Calculated properties

Compound & Space group & Functional & Result & measured \\
\hline
Cd$_3$ZnS$_3$Te & P3m1, trigonal & DFT-PBEsol & c$_{44}$ 13.07 GPa; ν$_H$ 0.368; aggregate compressional wave velocity V$_P$ 3.886 km/s; polycrystalline shear wave velocity 1.778 km/s; Debye temperature from elastic constants 202.9 K & - \\
MnGaAl$_2$ & I4/mmm, tetragonal & PET-OMat-S (machine-learned potential) & c$_{44}$ 59.61 GPa; ν$_H$ 0.236; aggregate compressional wave velocity V$_P$ 6.191 km/s; polycrystalline shear wave velocity 3.639 km/s; Debye temperature from elastic constants 495.4 K & - \\
NbAu & P4/mmm, tetragonal & PET-OMat-S (machine-learned potential) & c$_{44}$ 106.5 GPa; ν$_H$ 0.324; aggregate compressional wave velocity V$_P$ 4.441 km/s; polycrystalline shear wave velocity 2.268 km/s; Debye temperature from elastic constants 290.1 K & - \\
MnFe$_5$Ni$_4$ & P4mm, tetragonal & SevenNet-l3i5 (machine-learned potential) & c$_{44}$ 122.2 GPa; ν$_H$ 0.326; aggregate compressional wave velocity V$_P$ 5.832 km/s; polycrystalline shear wave velocity 2.961 km/s; Debye temperature from elastic constants 436.9 K & - \\
Mn3Ge & Pm-3n & DFT-PBEsol & c$_{44}$ 75.06 GPa; largest on-site spin moment 0.738 μ_B; ν$_H$ 0.344; aggregate compressional wave velocity V$_P$ 6.336 km/s; polycrystalline shear wave velocity 3.089 km/s; Debye temperature from elastic constants 462.4 K & Mn3Ge (D0_19, P63/mmc): ordered moment 2.4 μB (for Mn, 77 K, composition Mn3.4Ge) \\
Sc$_3$Pd$_2$Al$_3$Si & P-62m, hexagonal & PET-MAD-S 1.6 (machine-learned potential) & c$_{44}$ 62.36 GPa; ν$_H$ 0.297; aggregate compressional wave velocity V$_P$ 5.761 km/s; polycrystalline shear wave velocity 3.098 km/s; Debye temperature from elastic constants 396.6 K & - \\
Sr$_2$SiGeH$_{12}$ & R-3m, rhombohedral & PET-OMAD-S (machine-learned potential) & c$_{44}$ 12.02 GPa; highest zone-center phonon frequency of the computed cell 1790 cm-1; ν$_H$ 0.272; aggregate compressional wave velocity V$_P$ 4.918 km/s; polycrystalline shear wave velocity 2.752 km/s; Debye temperature from elastic constants 426.7 K & - \\
Ga4AlPSb4 & R3m & PET-OMAD-S (machine-learned potential) & c$_{44}$ 24.22 GPa; ν$_H$ 0.279; Vickers hardness predicted by an empirical model 4.105 GPa; aggregate compressional wave velocity V$_P$ 4.173 km/s; polycrystalline shear wave velocity 2.311 km/s; Debye temperature from elastic constants 255.9 K & - \\